formula; functional; remark; result
Pm-3m ZrRu(110) on Pnma YF3(111); r²SCAN+rVV10 with HSE06 band edges; this method failed a lab check: a barrier's change between two metals on one substrate; "n-type barrier height 3.58 eV; p-type barrier height 6.73 eV"
Cu(111)/Sb2Te3(0001) interface; r²SCAN+rVV10; this method failed a lab check: work of separation; work of separation per unit area 1.11 J m-2
RbTbSe2(0001)/Se(10-10) interface; r²SCAN+rVV10; -; "work of separation per unit area 0.24 J m-2; shortest nearest-neighbour distance across the interface 3.52 angstrom; interfacial dipole shift -1.81 eV"
NiMnSb(100)/Ag2SiS3(001) interface; r²SCAN+rVV10; this method failed a lab check: work of separation; work of separation per unit area 1.62 J m-2
CuZn/β-Ga2O3(010); r²SCAN with HSE06 band edges; this method failed its lab check; "n-type barrier height 1.03 eV; p-type barrier height 3.16 eV"
GaP(110) covered by Ga2AsP(100) [zincblende (110)]; HSE06; not checked against measurements; "Ev(Ga2AsP) - Ev(GaP) 0.36 eV; Ec(Ga2AsP) - Ec(GaP) -0.09 eV"
Ni2Ge/BAs(001); r²SCAN with HSE06 band edges; "this method failed a lab check: a barrier's change between two contacts on one III–V crystal; this method failed a lab check: a barrier's change between two nitrides or other such compounds on Si or Ge"; "n-type barrier height 1.41 eV; p-type barrier height 0.35 eV"
BeTe(110) covered by CaMg2As2(10-11); r²SCAN+rVV10 with HSE06 band edges; -; "Ev(CaMg2As2) - Ev(BeTe) 1.11 eV; Ec(CaMg2As2) - Ec(BeTe) 0.57 eV"
TiSi(210)/ZnO(10-10) interface; r²SCAN+rVV10; this method failed a lab check: work of separation; work of separation per unit area 1.85 J m-2
Pt(001) on Ga2O3(0001) (corundum structure); r²SCAN+rVV10; -; metal–substrate distance 1.93 angstrom
Ni(001)/Al2O3(01−12) (corundum structure) interface; r²SCAN+rVV10; -; metal–substrate distance 1.96 angstrom
crystalline VYN2 on an a-HfSiO4 substrate, with 2 O/nm² at the interface; r2SCAN; "a learned potential made the glass; this method failed its lab check"; effective work function 3.681 eV
a-Zr0.6Si0.4O2/WSe2 monolayer heterojunction; r2SCAN; "a learned potential made the glass; this method failed its lab check"; "density ρ of the insulating film 3.829 g cm⁻³; ε∞ of the gate dielectric 3.316"
Cd(0001)/Nb-terminated NbB2(0001) (aluminium diboride type) interface; r²SCAN+rVV10; -; "interface separation energy 3.18 J m-2; contact angle 0 °; metal–substrate distance 2.42 angstrom"
crystalline Zr3WC4 on an a-Al2O3 substrate; r2SCAN; "a learned potential made the glass; this method failed its lab check"; effective work function 3.789 eV
Fm-3m Cu(110) on Fm-3m ZrO2(110); r²SCAN+rVV10; -; "shortest nearest-neighbour distance across the interface 1.97 angstrom; interfacial dipole shift 1.78 eV"
YScO3(100)/Rh(110) interface; r²SCAN+rVV10; this method missed its lab check; "static dielectric constant κ of the film's parent bulk crystal perpendicular to the interface 20.6; bulk ε∞ of the film material along the surface normal 4.44"
body-centered cubic W(110)/AlP(110) interface; r²SCAN+rVV10; this method failed a lab check: work of separation; work of separation per unit area 2.98 J m-2
ZrTe(10-10)/TmMg(100) interface; r²SCAN+rVV10; -; "work of separation per unit area 1.88 J m-2; shortest nearest-neighbour distance across the interface 3.26 angstrom; contact potential across the interface 1.39 eV"
Nb2Se3(10-1)/tetragonal BaTiO3(110) interface; r²SCAN+rVV10; -; "shortest nearest-neighbour distance across the interface 2.14 angstrom; interfacial dipole shift 0.67 eV"
largely disordered HfPt on an a-HfSiO4 substrate, with 4.5 O/nm² at the interface; r2SCAN; a learned potential made the glass; Φm of the separated electrode 4.317 eV
Sb(0001)/LiF(001) (rock salt type) interface; r²SCAN+rVV10 with HSE06 band edges; -; n-type barrier height 6.86 eV
CoSb/3C-SiC(001); r2SCAN; -; specific interfacial energy 1.87 J m-2
GeSb2Te4(0001)/Lu2Si2O7(010) interface; r²SCAN+rVV10; -; "work of separation per unit area 0.44 J m-2; shortest nearest-neighbour distance across the interface 3.10 angstrom; interfacial dipole shift 0.24 eV"
VPd3/diamond(001); r2SCAN; -; specific interfacial energy 4.09 J m-2
BaTe2(100) covered by AgGaTe2(101); r²SCAN+rVV10 with HSE06 band edges; -; "Ev(AgGaTe2) - Ev(BaTe2) -0.28 eV; Ec(AgGaTe2) - Ec(BaTe2) -0.30 eV"
CaSc2O4(101) covered by MoP2(010); r²SCAN+rVV10 with HSE06 band edges; this method failed a lab check: a barrier's change between two metals on one substrate; "n-type barrier height 1.34 eV; p-type barrier height 3.86 eV"
TaSi2/Si(001), with interfacial Ge; r²SCAN with HSE06 band edges; this method failed its lab check; "n-type barrier height 0.56 eV; p-type barrier height 0.56 eV"
ZnSe/HgMgS (Hg fraction 0.0625) heterojunction on a (110) ZnSe substrate; HSE06+SOC; -; "Ec(Hg0.0625Mg0.9375S) - Ec(ZnSe) 0.160 eV; Ev(ZnSe) - Ev(Hg0.0625Mg0.9375S) 1.311 eV; calculated band gap of ZnSe 2.323 eV; calculated band gap of Hg0.0625Mg0.9375S 3.795 eV"
RbLuO2(10-14) covered by BaSi2O5(100); r²SCAN+rVV10 with HSE06 band edges; -; "Ev(BaSi2O5) - Ev(RbLuO2) -1.90 eV; Ec(BaSi2O5) - Ec(RbLuO2) -0.39 eV"
CoAsS(010) covered by Au(100); r²SCAN+rVV10 with HSE06 band edges; this method failed a lab check: a barrier's change between two metals on one substrate; "n-type barrier height 0.80 eV; p-type barrier height 0.99 eV"
a-Zr0.9P0.1O2.05/4H-SiC heterojunction; dielectric-dependent PBE0; a learned potential made the glass; calculated insulator bandgap Eg 5.796 eV